DFT results

We ran HSE06@PBE on the (11-20) surface of BAlAsBi [R3m] (7.9 Å film) and found that its IP is 4.9 eV.